Crystal; Symmetry; Case; Theory; Remark; Result
V2Ir9Ni; P4/mmm; neutral Ir vacancy (site 2 of 4), 48-atom cell; mBEEF; -; density of states within about 0.4 eV of the Fermi level 0.874 states/eV per atom
Nb2W2S7Te; Cm; substitutional Ta impurity at the Nb site (Ta_Nb) (6-fold site), 1 of 8 replaced; HSE12s; -; density of states within about 0.4 eV of the Fermi level 0.379 states/eV per atom
Zr4InC2S; P-6m2; neutral C self-interstitial (C_i), periodic cell with 32 atoms; MGGAC; doubtful: the average over energy may be far from the value at the Fermi level itself, and can even change the other way; density of states within about 0.4 eV of the Fermi level 0.330 states/eV per atom
Mn4LiCo7Si4; Immm; dopants on nearby sites; HSE; -; "density of states within about 0.4 eV of the Fermi level 0.228 states/eV per atom; spin polarisation near the Fermi level 27.15 %; net spin moment of the cell 42.93 μB; largest spin moment on one atom 3.670 μB"